First-principles data

According to PET-OMAD-S (machine-learned potential), beta-gallium sesquioxide ((001)-plane biaxial strain: -3%) has an average κL at 300 K of 17.79 W/(m K) and a mean phonon thermal conductivity κph at 300 K, excluding phonon-isotope scattering of 18.00 W/(m K). Experimentally, unstrained Ga2O3 (β, C2/m) has a thermal conductivity of 20 W/(m K). At the r2SCAN level, Pd3Co (P4/mmm, tetragonal) ((001)-plane biaxial strain: -1%) shows a min. optical phonon freq. at Γ (imag. as negative) of 98.04 1/cm.